Ni on the Al site at the Σ3 (111)[1$\bar{1}$0] symmetric tilt grain boundary of CsCl-type RuAl, 1.62 at/nm² of solute / LDA + Landauer transport (remark: the same calculation in r2SCAN missed its lab check on pure metals' clean boundaries; may not be converged; its magnetic state is unsure) / specific resistance added to the clean boundary's: 0.26 fΩ m² / specific resistance: 1.74 fΩ m² / mean electron reflection probability: 70.8 % / Landauer conductance per area: 0.4056 ×10¹⁵ S/m²
monoclinic HfO$_2$ in P2$_1$/c, monoclinic, Li-Ti pair (Li$_{\mathrm{i}}$–Ti$_{\mathrm{Hf}}$), energetically preferred configuration in each charge state / HSE (remark: not checked against measurements) / change in formation energy at a hydrostatic volume change of -1.5% (charge +1, Fermi level at the valence band top): -45 meV / change in formation energy at a hydrostatic volume change of +1.5% (charge +1, Fermi level at the valence band top): 16 meV / change in formation energy at -2% biaxial strain in the (001) plane (charge +1, Fermi level at the valence band top): -265 meV / change in formation energy at +2% biaxial strain in the (001) plane (charge +1, Fermi level at the valence band top): 146 meV / change in formation energy at -1% strain under uniaxial stress along [100] (charge +1, Fermi level at the valence band top): -35 meV / change in formation energy at +1% strain under uniaxial stress along [100] (charge +1, Fermi level at the valence band top): 37 meV
non-crystalline In-Ga oxide of metal composition In:Ga = 2:1, O atom (bonded to 2 In and 1 Ga; 3.70 Å from the defect) at interstitial H (charge +1; as a hydroxyl; nearest metals In at 2.5 Å, Ga at 2.6 Å, In at 2.6 Å, Ga at 2.8 Å and In at 2.8 Å) / HSE06 on r²SCAN geometries (remark: such values missed their lab check; a learned potential made the glass) / quadrupole coupling C_Q of ¹⁷O: 5.69 MHz
clean NiAl(110), C atom (bonded to H and 2 C; one of 4 alike) of adsorbed MgCp2 (with a ligand detached from its metal), 1.08 nm⁻² coverage / r²SCAN on r²SCAN+rVV10 geometries (remark: partly dissociated, with a bond stretched by over 18%) / Bader charge of C (ground state): -0.20 e / Bader charge of C (with the core hole, counting its charge): -1.31 e / adsorbate's gain of Bader electrons with the core hole (which overstates the charge transfer): 0.60 / range of the initial-state C 1s shifts over the like atoms (highest less lowest): 0.20 eV